[r2SCAN meta-GGA] CN₂Ta₃(010) (Imm2), 4.5 Å thin film (remark: doubtful: it includes the strain energy of another functional's geometry): surface energy per unit area = 3.7 J m⁻²